Simulation summary

formula	space group	case	functional	remark	result
LaInZnTe3	P2_1/m, No. 11	-	PET-MAD-S 1.6 (machine-learned potential)	-	formation energy per atom -0.98 eV atom⁻¹
NaPt3O4	Pm-3n, No. 223	Sn_Pt, 1-in-12 replacement	r2SCAN+rVV10	-	density of states within about 0.4 eV of the Fermi energy 0.123 states/eV per atom
Zr3Ni	Cmcm	-	HSE06	-	density of states within about 0.4 eV of the Fermi energy 0.820 states/eV per atom
NiGeO3(0001) slab	R-3, No. 148	film thickness 13.6 Å	vdW-DF-cx	doubtful: it includes the strain energy of another functional's geometry	surface energy 1.19 J/m²
hexagonal Cr2N	-	As_N (site 1 of 2), 11.1% As doping	r2SCAN+rVV10	-	density of states within about 0.4 eV of the Fermi energy 0.849 states/eV per atom
NiGe	P4/nmm, No. 129	-	HSEsol+SOC	-	calculated VBM–CBM gap 0.00 eV
La2Pt3AgGe4	C222, No. 21	Sb_Ge (site 3 of 3), 1-in-12 replacement	HSE12s	-	density of states within about 0.4 eV of the Fermi energy 0.328 states/eV per atom
YCo2Ge2	P4/nmm, No. 129	-	PBEsol	-	compression modulus 149 GPa